First-principles data

rutile-type TiO2 with 1 Si substituted for Ti per 8 formula units, (110) film clamped to the lattice of RuO2, space group P1, the ideal rutile cell's axes a ≤ b, single domain at 0 K and fixed strain; DFT-PBEsol (remark: the same calculation in r2SCAN+rVV10 missed its lab check; for one orientation of the dopants; seems to include a switch that may be irreversible; the cell is polar, so this may be a frozen ferroelectric's response; undoped rutile TiO2 comes out much too soft); out-of-plane dielectric constant between fields of ±1 MV/cm 132; induced polarization along the film normal at E = 1 MV/cm (stiffer bias polarity) 6.54 μC/cm2; volumetric energy storage density (ESD) at 1 MV/cm across the film thickness in the stiffer bias polarity 3.03 J/cm³
superlattice of alternating rutile TiO2 and SnO2 layers in the (100) orientation, 2 and 1 cation planes in turn, stress-free, space group Pnn2, the ideal rutile cell's axes, single domain at 0 K and fixed strain; r2SCAN+rVV10 with PBEsol's Born charges and ε∞ (remark: this method missed its lab check; the rutile cell can't hold a distortion that may lower it; functionals disagree on how polar it is; the cell is polar, so this may be a frozen ferroelectric's response; undoped rutile TiO2 comes out much too soft); out-of-plane dielectric constant between fields of ±1 MV/cm 30.5; electric-field-induced polarisation along the stacking direction at 1 MV/cm 2.61 μC/cm2; stored energy density at an out-of-plane field of 1 MV/cm 1.30 J/cm³